DFT results

rev-vdW-DF2 gives adsorbed layer of Br atoms on Si-terminated tetragonal WSi2(112) (lateral cell area: 1.24 nm²) (remark: the surface itself rearranges) a work function (9.6 per nm²) of 5.28 eV and a mean Bader charge per adsorbate (9.6 per nm²) of -0.58 e.

r2SCAN+rVV10 predicts that Al on Ag(100) in pseudomorphic registry (2-layer film) has a work function of 4.54 eV, a shortest distance from the first layer to substrate Ag of 2.79 Å, a Bader charge per atom of the first layer of 0.41 e and a magnitude of the top layer's Hirshfeld spin moment per atom of 0.00 μB.

r2SCAN+rVV10 gives an inhibitor layer of (dimethylamino)trimethylsilane (bound by SiMe3(NMe2) → SiC3H9* + C2H6N*) on bare (001) face of TiSi2 in the C54 structure (Strukturbericht notation) (in-plane cell area 1.57 nm², areal density of 0.6 molecules/nm²) (remark: the slab has a lower form) a work function of 3.25 eV.

r2SCAN+rVV10 gives Re on Ir(111) in pseudomorphic registry (3-layer film) a work function of 5.37 eV, a shortest distance from the first layer to substrate Ir of 2.66 Å, a Bader charge per atom of the first layer of 0.27 e, a magnitude of the top layer's Hirshfeld spin moment per atom of 0.00 μB and a top layer's d-band centre relative to the Fermi level of -0.68 eV.

rev-vdW-DF2 predicts that CHC adsorbed on Ru(0001) (lateral cell area: 1.02 nm²) has a work function (1.0 per nm²) of 5.11 eV, a mean Bader charge per adsorbate (1.0 per nm²) of -0.78 e, a work function (2.9 per nm²) of 4.76 eV, a mean Bader charge per adsorbate (2.9 per nm²) of -0.77 e, a work function (3.9 per nm²) of 4.57 eV and a mean Bader charge per adsorbate (3.9 per nm²) of -0.77 e.

r2SCAN+rVV10 predicts that Pd on Os(0001) in pseudomorphic registry (3-layer film) has a work function of 5.37 eV, a shortest distance from the first layer to substrate Os of 2.72 Å, a Bader charge per atom of the first layer of -0.05 e, a magnitude of the top layer's Hirshfeld spin moment per atom of 0.00 μB and a top layer's d-band centre relative to the Fermi level of -1.83 eV.

PBEsol on rescaled r2SCAN geometries gives a free-standing 1 nm diameter [110] nanowire of Al in Fm-3m (14 atoms per repeat) (remark: this method missed its lab check on elements' work functions) a work function of 4.04 eV.

r2SCAN+rVV10 predicts that a coherent epitaxial Rh layer on the clean WC(0001) surface with W as the outermost substrate layer (3-layer film) has a work function of 4.81 eV, a shortest distance from the first layer to substrate W of 2.66 Å, a Bader charge per atom of the first layer of -0.38 e, a magnitude of the top layer's Hirshfeld spin moment per atom of 1.47 μB and a top layer's d-band centre relative to the Fermi level of -1.68 eV.

RPBE on rescaled r2SCAN geometries gives a free-standing 1.29 nm thick (100) film of nickel monoaluminide (NiAl) in Pm-3m, cubic (9-layer slab, Al-terminated on both sides) (remark: this method missed its lab check on elements' work functions) a work function of 3.84 eV.

rev-vdW-DF2 gives O/Co(0001) adlayer system with atomic O (lateral cell area: 0.85 nm²) a work function (9.4 per nm²) of 6.44 eV, a mean Bader charge per adsorbate (9.4 per nm²) of -0.82 e, a work function (11.8 per nm²) of 6.69 eV, a mean Bader charge per adsorbate (11.8 per nm²) of -0.78 e, a work function (14.1 per nm²) of 6.86 eV and a mean Bader charge per adsorbate (14.1 per nm²) of -0.74 e.

r2SCAN+rVV10 predicts that an inhibitor layer of 1,2,4-triazole (bound by triazole → C2H2N3* + ½ H2) on bare Cu(111) (1.48 nm² cell, 0.7 molecules per nm²) has a work function of 5.08 eV.

r2SCAN+rVV10 gives Ir on Nb(100) in pseudomorphic registry (2-layer film) a work function of 4.82 eV, a shortest distance from the first layer to substrate Nb of 2.75 Å, a Bader charge per atom of the first layer of -0.66 e, a magnitude of the top layer's Hirshfeld spin moment per atom of 0.10 μB and a top layer's d-band centre relative to the Fermi level of -2.06 eV.

r2SCAN+rVV10 gives Ir on Co(0001) in pseudomorphic registry (3-layer film) a work function of 5.60 eV, a shortest distance from the first layer to substrate Co of 2.61 Å, a Bader charge per atom of the first layer of -0.17 e, a magnitude of the top layer's Hirshfeld spin moment per atom of 0.02 μB and a top layer's d-band centre relative to the Fermi level of -2.99 eV.

r2SCAN+rVV10 predicts that an inhibitor layer of HCOOH (bound by HCOOH → CHO2* + ½ H2) on clean TiN(100) surface (in-plane cell area 1.78 nm², areal density of 0.6 molecules/nm²) (remark: its electronic state is in doubt) has a work function of 2.98 eV.

rev-vdW-DF2 predicts that AlF adsorbed on Ir(111) (lateral cell area: 1.03 nm²) has a work function (15.5 per nm²) of 3.64 eV and a mean Bader charge per adsorbate (15.5 per nm²) of 1.35 e.

rev-vdW-DF2 predicts that NH2 adsorbed on Rh(111) (lateral cell area: 1.01 nm²) (remark: a forced packing, past saturation) has a work function (15.9 per nm²) of 2.16 eV and a mean Bader charge per adsorbate (15.9 per nm²) of -0.34 e.

PBEsol on rescaled r2SCAN geometries predicts that a free-standing 3.07 nm thick (111) film of cobalt disilicide (CoSi2) in Fm-3m, cubic (30 atomic layers thick, terminated on each side by Si 0.77 Å above the next Co plane before relaxation, ordered top-side H adsorption at 8.2×10¹⁴ atoms/cm²) (remark: this method missed its lab check on elements' work functions) has a work function (mean of the top and bottom faces) of 4.68 eV.

r2SCAN+rVV10 predicts that a pseudomorphic Ni film on fcc Co(110) (3-layer film) has a work function of 4.29 eV, a shortest distance from the first layer to substrate Co of 2.46 Å, a Bader charge per atom of the first layer of -0.08 e, a magnitude of the top layer's Hirshfeld spin moment per atom of 0.88 μB and a top layer's d-band centre relative to the Fermi level of -1.73 eV.

r2SCAN+rVV10 predicts that individual Rh atom on free-standing graphene with a pore-6 defect (six atoms of one ring removed) and 6 N substitutionals on the rim sites (adsorption site, 66-atom periodic sheet) has a work function (on the atom's side) of 4.08 eV.

r2SCAN+rVV10 predicts that pseudomorphic Os on Au(110) (2 monolayers) has a work function of 5.17 eV, a shortest distance from the first layer to substrate Au of 3.04 Å, a Bader charge per atom of the first layer of 0.06 e, a magnitude of the top layer's Hirshfeld spin moment per atom of 0.35 μB and a top layer's d-band centre relative to the Fermi level of -1.40 eV.

rev-vdW-DF2//r2SCAN+rVV10 predicts that initially clean Mo(110) after adsorption of 10.7 S atoms per nm² (A = 0.84 nm² per surface cell) (remark: r2SCAN+rVV10 missed its lab check on level shifts) has a work function of 5.29 eV and a change in work function from the unmodified surface of 0.51 eV.

rev-vdW-DF2//r2SCAN+rVV10 gives the initially bare NiSi(010) surface (Pnma, shortest axis b) at an adsorbed I coverage of 3.5 nm⁻² (A = 1.13 nm² per surface cell) (remark: a rebuilt layer, which a real surface needn't reach; the starting surface has a lower form) a work function of 4.72 eV and a change in work function from the unmodified surface of -0.15 eV.

rev-vdW-DF2 gives an adlayer of CH2CHCH2 on Si-terminated PtSi(011) (axes b < a < c) (1.58 nm² cell) a work function (3.2 per nm²) of 4.02 eV, a mean Bader charge per adsorbate (3.2 per nm²) of -0.99 e, a work function (3.8 per nm²) of 4.15 eV, a mean Bader charge per adsorbate (3.8 per nm²) of -0.83 e, a work function (5.1 per nm²) of 4.33 eV and a mean Bader charge per adsorbate (5.1 per nm²) of -0.62 e.

rev-vdW-DF2 gives C/HfSi(210) (atomic adlayer, Si-terminated substrate, b < c < a) (lateral cell area: 1.07 nm²) (remark: the surface itself rearranges; lies above a mixture of thinner and denser layers in rev-vdW-DF2) a work function (9.4 per nm²) of 4.55 eV and a mean Bader charge per adsorbate (9.4 per nm²) of -2.17 e.